DFT results

formula	symmetry	case	method	remark	defect formation energy [eV]
NbCrN	P4/nmm	neutral N vacancy, 24-atom cell, from the pure elements	DFT-PBEsol	-	2.75
AsSeCl	#12	neutral chlorine on the selenium site, 36-atom supercell, referenced to the pure elements	rVV10	-	0.11
AgPd2Sr5	#69	neutral nitrogen at an interstitial site, 32-atom supercell, referenced to the pure elements	DFT-r2SCAN	-	-0.87
CuCaSb	#194	neutral calcium monovacancy, 24-atom supercell, referenced to the pure elements	DFT-r2SCAN	-	3.42
Mo3Ni2N	P4132	neutral N vacancy, 24-atom cell, from the pure elements	DFT-HSE06	doubtful: it includes the strain energy of another functional's geometry	2.52
CoFe8	#139	neutral cobalt on the iron site (next to 2 Co and 6 Fe), 27-atom host supercell, Fe-rich regime	MACE-MPA-0 (machine-learned potential)	-	0.13
In2ZnTi9	#123	neutral titanium monovacancy (site 2 of 4), 24-atom supercell, referenced to the pure elements	optB88-vdW	doubtful: it includes the strain energy of another functional's geometry	1.68
CaNiGa4	Pmma	neutral Ca interstitial, 24-atom cell, from the pure elements	SCAN+rVV10	doubtful: it includes the strain energy of another functional's geometry	3.39
Ga2CuV	#123	neutral vanadium on the copper site, 32-atom supercell, referenced to the pure elements	AM05	-	0.58
ZnPd2Sr	#12	neutral zinc on the palladium site, 36-atom supercell, referenced to the pure elements	DFT-r2SCAN	-	0.82
Pd5PtLa2	#55	neutral lanthanum monovacancy, 32-atom supercell, referenced to the pure elements	r²SCAN+SOC	doubtful: it includes the strain energy of another functional's geometry	5.20
Ga2CoMn	#139	neutral cobalt monovacancy, 32-atom supercell, referenced to the pure elements	DFT-r2SCAN	doubtful: it relaxed to a cell whose proportions differ from the given one's by over 8%	0.83